First-principles data

1. FeRb2Te3O12 in R-3m: r2SCAN sizes of spin moments (with spin-orbit coupling, Fe) 3.10 μB
2. sodium copper mercury fluoride (Na2CuHgF6) in P21/c: r2SCAN+U sizes of spin moments (with spin-orbit coupling, Cu) 0.79 μB
3. Zr2IrIn intermetallic in P4/mmm: r2SCAN sizes of spin moments (with spin-orbit coupling, Zr) 0.21 μB
4. hafnium cobalt germanide (HfCoGe2) in P4/nmm: r2SCAN sizes of spin moments (with spin-orbit coupling, Co) 0.90 μB
5. lead manganese bromide (Pb2MnBr6) in C2/m: r2SCAN+U+rVV10 sizes of spin moments (with spin-orbit coupling, Mn) 4.57 μB
6. MnRb2SiTe4 in I-42m: r2SCAN+rVV10 sizes of spin moments (with spin-orbit coupling, Mn) 4.41 μB
7. AuCr2Te4 in Fd-3m: r2SCAN+rVV10 sizes of spin moments (with spin-orbit coupling, Cr) 3.10 μB, sizes of spin moments (with spin-orbit coupling, Te) 0.15 μB, net spin moment (with spin-orbit coupling) 5.70 μB per formula unit
8. Rb3Bi2USe6 in C2/m: r2SCAN+rVV10 sizes of spin moments (with spin-orbit coupling, U) 2.47 μB
9. potassium copper osmium bromide (KCu2OsBr8) in P-1: r2SCAN+U+rVV10 sizes of spin moments (with spin-orbit coupling, Cu) 0.19 μB, sizes of spin moments (with spin-orbit coupling, Os) 1.20 μB
10. calcium manganese tungsten nitride (Ca2MnWN4) in Pmn21: r2SCAN sizes of spin moments (with spin-orbit coupling, Mn) 3.77 μB
11. cerium uranium oxide (Ce2UO6) in P-3m1: r2SCAN+U sizes of spin moments (with spin-orbit coupling, Ce) 0.48 μB, sizes of spin moments (with spin-orbit coupling, U) 0.81 μB, net spin moment (with spin-orbit coupling) 1.89 μB per formula unit
12. CsNaFe2I8 in P-3: r2SCAN+U+rVV10 sizes of spin moments (with spin-orbit coupling, Fe) 3.81 μB